Formula & Space group & Functional & Remark & Average volume per atom [Å³ per atom] \\
\hline
PbAgAsS4 & I-4 & DFT (PBEsol) & doubtful: two programs disagree under PBEsol & 27.7 \\